DFT results

| Compound | Symmetry | System | Method | Theoretical E_g [eV] |
|---|---|---|---|---|
| PtCoB2 | I-4m2 | +1.5% biaxial strain in the (001) plane, other dimensions held | PBE | 0.00 |
| ZnGa2S4 | P-42m | - | HSE06@PBE | 3.15 |
| Al4PAs2Sb | Pmm2 | - | GW (G0W0 from PBE) | 1.34 |
| VGeO4 | Cmmm | - | PBE | 0.00 |